Computed values

r2SCAN+rVV10 gives C12H10FN3O (P21) a hull distance of 362 meV/atom, a cohesive energy of 5.02 eV/atom and a ρ of 1.50 g cm⁻³.
r2SCAN+rVV10 gives Co2SbTe2 (P63/mmc) a Te 5s orbital occupancy per atom of 1.9, an EF-referenced center of mass of the occupied Te 5s partial DOS of -11.60 eV, a Te 5p orbital occupancy per atom of 4.1 and an EF-referenced center of mass of the occupied Te 5p partial DOS of -3.42 eV.